Simulation summary

Compound & Space group & Case & Theory & Remark & Formation energy from the elements [eV atom⁻¹] \\
\hline
HgCu$_{5}$ & P-62m, no. 189 & - & DFT-LDA & - & -0.05 \\
Ga$_{6}$AlAs$_{6}$Sb & R3m, no. 160 & - & GGA-PBEsol & - & -0.28 \\
AlCoAg$_{14}$ & Cmmm, no. 65 & - & DFT-LDA & doubtful: it includes the strain energy of another functional's geometry & 0.07 \\
Ta$_{6}$PdPt & Pm-3, no. 200 & - & revTPSS & - & -0.28 \\
RbLiAuBr$_{4}$ & Pmmm, no. 47 & - & MS-PBEl & doubtful: it includes the strain energy of another functional's geometry & -0.94 \\
Bi$_{2}$AsS$_{2}$ & C2/m, no. 12 & - & DFT-LDA & doubtful: it includes the strain energy of another functional's geometry & -0.27 \\
Ga$_{2}$Bi$_{2}$Se$_{5}$ & P-3m1, no. 164 & - & MACE-MPA-0 (machine-learned potential) & doubtful: it includes the strain energy of another functional's geometry & -0.38 \\
Mn$_{2}$FeNi$_{3}$ & P4/mmm, no. 123 & - & DFT-LDA & doubtful & 0.02 \\
Na$_{3}$ScCl$_{6}$ & R3, no. 146 & - & r2SCAN meta-GGA & - & -2.25 \\
Al4Cu2NbW & C222 & C222 atomic arrangement & r2SCAN meta-GGA & - & -0.11 \\
TaGe$_{2}$ & I4/mmm, no. 139 & - & r2SCAN meta-GGA & - & -0.14 \\
SrScPt$_{2}$Ga$_{2}$ & P-3m1, no. 164 & - & optB88-vdW & - & -1.02 \\
PbGa$_{2}$Te$_{4}$ & Cccm, no. 66 & - & AM05 & - & -0.32 \\
TaRhAuZn & I-4m2 & - & RPA@r²SCAN & doubtful: it includes the strain energy of another functional's geometry & -0.22 \\
Hf3Cr2C2N3 & I4mm & - & revTPSS & doubtful: it includes the strain energy of another functional's geometry & -1.01 \\
chalcopyrite AuInTe$_{2}$ & - & - & PET-OMAD-S+D3(BJ) (machine-learned potential) & - & -0.04 \\